Calculated properties

Calculations on iodine trapped by the silicon vacancy in rhodium silicide (Pnma, #62) (I with 6 Rh and 4 Si neighbors) with r2SCAN meta-GGA yield a Bader charge of I of 0.19 e and a Bader volume of I of 18.6 Å³.

With r2SCAN meta-GGA, we obtain for interstitial I in PtAl2 (Fm-3m) (most stable site, I takes a site of Pt and pushes that atom out, I next to 8 Al and 1 Pt, host Pt displaced off the lattice sites) a Bader charge of I of -1.11 e and a Bader volume of I of 34.2 Å³.